## TiW5PtAl (Pmm2)
rev-vdW-DF2 results
density of states N(E) averaged over approximately E_F ± 0.4 eV: 0.888 states/eV per atom

## VNbO4 (C2/m)
PBEsol+SOC results
density of states N(E) averaged over approximately E_F ± 0.4 eV: 0.486 states/eV per atom
max. atomic spin moment m_s: 1.748 μB
largest single-atom μ_orb (magnitude): 0.065 μB